Calculated properties

At the r2SCAN+rVV10 level, a Cl atom (in BCl2; bonded to B; one of 2 alike) of the adsorbed product of the step N-H* + BCl3 → N-BCl2* + HCl on Si3N4(0001) (β phase, NH2: 6.0 nm⁻², NH: 6.0 nm⁻²) (adsorption density 0.67 nm⁻²) (remark: the product may have lower forms) shows a d(Cl–B) of 1.78 angstrom and a height above the topmost non-hydrogen atom of the adsorbate-free surface of 2.4 angstrom.